Within DD-RSH-CAM, a Sr atom occupying a Sb lattice site in stibnite Sb$_2$S$_3$ [Pnma] (substitutional on Wyckoff letter c (multiplicity 4), sulfur coordination number 6, mean neighbour distance 2.84 Å) (remark: this method missed its lab check) is found to have a trap level E$_t$ − E$_v$ (-/+) of 0.50 eV and a trap depth E$_c$ − E$_t$ (-/+) of 1.31 eV.
the oxidative addition reaction MoI$_4$ + Si$_2$H$_6$ → Mo(SiH$_3$)$_2$I$_4$ in the gas phase was studied in ωB97M-V//ωB97X-D3(BJ) (remark: this method missed its lab check on transition metals' reaction enthalpies; a species has a lower, rearranged form), where its ΔH$_{rxn}$ at 298 K equals 116.5 kJ mol⁻¹, its Gibbs free energy change for the reaction at 100 °C and 1 bar equals 185.2 kJ mol⁻¹, its Gibbs free energy change for the reaction at 200 °C and 1 bar equals 203.4 kJ mol⁻¹, its Gibbs free energy change for the reaction at 300 °C and 1 bar equals 221.5 kJ mol⁻¹ and its Gibbs free energy change for the reaction at 400 °C and 1 bar equals 239.3 kJ mol⁻¹.
Within r2SCAN, an extra Mo atom in amorphous GeS2 (charge +3, mean over cells' lowest sites) (remark: a learned potential made the glass; the guest binds to a flaw of the glass in some cells) is found to have a Bader charge on the Mo atom of 1.46 e and a total magnetic moment of 2 μ_B.
A complex of a substitutional Si dopant and a substitutional C dopant in diamond-cubic Ge (at the measured lattice, charge 0, C3v symmetry, atom: the defect's Si, with 1 C and 3 Ge as neighbours) was studied in r2SCAN, where its on-site force constant along the stiffest axis (all other atoms fixed) equals 12.5 eV/Å², its on-site force constant along the intermediate principal axis (all other atoms fixed) equals 11.5 eV/Å² and its minimum principal value of the onsite force-constant tensor Φ$_{ii}$ (all other atoms clamped) equals 11.5 eV/Å².